Calculated properties

Task: estimate the DFT-LDA result for the (010) surface plane of orthorhombic Al2GaP3 (#44) (5.8 Å slab).
Answer: E_vac − E_CBM 5.13 eV

Experiment gives Co (close-packed) a saturation moment per atom of 1.7 μB.
Task: estimate the DFT-LDA result for dhcp Co (P63/mmc).
Answer: net spin moment 1.59 Bohr magnetons per atom